| Crystal | Method | Initial-state Zr-P bond length for the ligand that is lost [angstrom] | Σ(Wiberg-Mayer bond orders) to the leaving ligand | Relaxed force constant of the breaking bond [N/m] | net charge on the dissociating ligand in the undissociated reactant from Bader analysis [e] | Electronic dissociation energy to unrelaxed fragments [kJ mol⁻¹] |
|---|---|---|---|---|---|---|
| gas-phase reaction ZrF4(PMe3) → ZrF4 + PMe3 | PBE0-D3(BJ) | 2.873 | 0.35 | 61 | 0.14 | 117 |